Calculated properties

Li2BaAu3 (P6/mmm); r²SCAN+rVV10; modulus of elasticity in shear 17 GPa; elastic modulus 47 GPa
VPd15B8 (Cm); LDA; enthalpy of formation -0.2 eV per atom
orthorhombic LuNiGa4 (Cmcm, No. 63); r2SCAN; bulk modulus B0 103 GPa
chalcopyrite CdGeP2; r²SCAN+rVV10; elongation of the equilibrium crystal shape 1; Wulff shape flatness 1.01; fraction of the Wulff shape covered by the predominant {hkl} family 36 %; mean surface energy of the equilibrium morphology 0.90 J m-2; formation energy at a particle size of 5 nm 0.000 eV per atom; degree of sphericity of the equilibrium crystal habit 0.96